DFT results

Formula  Space group  Case  Method  Volume per atom [Å3/atom]
B₃PAsSb  P3m1, trigonal  at 2 GPa  sX-LDA  13.7